{"formula": "amorphous Si3N4 with 4.3 NH2 and 4.3 NH per 100 Å² of surface", "case": "reaction Mo(CO)6 → Mo(CO)5* + CO, 1.16 nm² supercell, gas pressure 10 Pa", "xc": "transition-state theory on optB88-vdW//r2SCAN+rVV10", "remark": "not checked against measurements; its edge-sharing tetrahedra may be unusually reactive; one patch of a glass that a learned potential made; the slab has a lower form", "k_B T² d ln k_des/dT for the gaseous product at 250 °C [eV]": 0.28, "log10(k_des/s⁻¹) of the gaseous product at 250 °C": 11.7}